H-adsorbed Mo(110) (θ = 7.2 H/nm², initially adsorbate-free surface), 0.84 nm^2 surface supercell by r2SCAN+rVV10 (remark: from a provisional projection) => average ICOHP of the H-Mo bonds for added H coordinated to 3 Mo -1.58 eV, ⟨ICOBI⟩(H–Mo), added H, CN_Mo = 3 0.23